{"formula": "CaTiO3 in its perovskite form", "case": "stress-free, space group Pnma", "xc": "r2SCAN+rVV10", "remark": "not checked against measurements", "average Ca–ligand bond length [Å]": 2.462, "shortest Ca bond length [Å]": 2.330, "ECN of Ca": 7.7, "maximum displacement d_max of Ca from its ideal site [Å]": 0.23, "average Ti–ligand bond length [Å]": 1.953, "shortest Ti bond length [Å]": 1.948}
{"formula": "CaHfO3 in its perovskite form", "case": "(001) film at -2% biaxial strain, space group P21/m", "xc": "r2SCAN+rVV10", "remark": "not checked against measurements", "average Ca–ligand bond length [Å]": 2.412, "shortest Ca bond length [Å]": 2.280, "ECN of Ca": 6.4, "maximum displacement d_max of Ca from its ideal site [Å]": 0.31, "average Hf–ligand bond length [Å]": 2.065, "shortest Hf bond length [Å]": 2.047}